Simulation summary

We ran HSE06 on a nearest-neighbor As$_{\mathrm{Si}}$–N$_{\mathrm{O}}$ pair in alpha-quartz silica (charge +1, spin 1/2, about C1 symmetry, nucleus: O with 1 Si at 1.67 Å and 1 As at 1.68 Å, 2.78 Å from the atom with the most spin) and found that its oxygen-17 hyperfine interaction tensor eigenvalue closest to zero is 2.39 MHz, its intermediate-magnitude principal value of the ¹⁷O hyperfine tensor is 2.90 MHz, its ¹⁷O HFC principal value A$_{ii}$ (greatest in magnitude) is -9.00 MHz and its core spin-polarisation contribution to A$_{iso}$(¹⁷O) is 2.69 MHz. When a nearest-neighbor V$_{\mathrm{O}}$–V$_{\mathrm{O}}$ pair in hafnia in No. 29 (charge +1, spin 1/2, on the O site with 3 Hf at a mean 2.10 Å and the O site with 4 Hf at a mean 2.18 Å, about C1 symmetry, nucleus: O with 3 Hf at 2.05 to 2.16 Å, 2.11 Å from the atom with the most spin) is calculated with HSE06 (remark: the electron may be partly the host's own), the oxygen-17 hyperfine interaction tensor eigenvalue closest to zero is -7.77 MHz, the intermediate-magnitude principal value of the ¹⁷O hyperfine tensor is -8.01 MHz, the ¹⁷O HFC principal value A$_{ii}$ (greatest in magnitude) is -16.9 MHz and the core spin-polarisation contribution to A$_{iso}$(¹⁷O) is 2.19 MHz. We ran HSE06 on Zn$_{\mathrm{Al}}$ in sapphire (aluminum oxide) (charge +1, spin 1, about C3 symmetry, nucleus: O with 3 Al at 1.85 to 1.96 Å and 1 Zn at 1.93 Å, 2.71 Å from the atom with the most spin, mean of 3 alike) and found that its oxygen-17 hyperfine interaction tensor eigenvalue closest to zero is 3.67 MHz, its intermediate-magnitude principal value of the ¹⁷O hyperfine tensor is 3.85 MHz, its ¹⁷O HFC principal value A$_{ii}$ (greatest in magnitude) is -36.3 MHz and its core spin-polarisation contribution to A$_{iso}$(¹⁷O) is 11.0 MHz. We ran HSE06 on N$_{\mathrm{O}}$ in IGZO in No. 10 (Ga and Zn ordered in rows, charge +1, spin 1, on the O site with 2 Ga and 2 Zn at a mean 1.99 Å, about Cs symmetry, nucleus: O with 2 Ga at 1.88 to 1.94 Å and 1 Zn at 2.05 Å, 2.83 Å from the atom with the most spin, mean of 2 alike) (remark: this charge is never the stable one) and found that its oxygen-17 hyperfine interaction tensor eigenvalue closest to zero is -1.09 MHz, its intermediate-magnitude principal value of the ¹⁷O hyperfine tensor is -1.91 MHz, its ¹⁷O HFC principal value A$_{ii}$ (greatest in magnitude) is -16.1 MHz and its core spin-polarisation contribution to A$_{iso}$(¹⁷O) is 4.27 MHz. When N$_{\mathrm{i}}$ in monoclinic gallium(III) oxide (charge +1, spin 1, about Cs symmetry, nucleus: O with 3 Ga at 1.84 to 1.92 Å, 2.69 Å from the atom with the most spin, mean of 2 alike) is calculated with HSE06, the oxygen-17 hyperfine interaction tensor eigenvalue closest to zero is -6.95 MHz, the intermediate-magnitude principal value of the ¹⁷O hyperfine tensor is -7.53 MHz, the ¹⁷O HFC principal value A$_{ii}$ (greatest in magnitude) is -14.2 MHz and the core spin-polarisation contribution to A$_{iso}$(¹⁷O) is 1.75 MHz.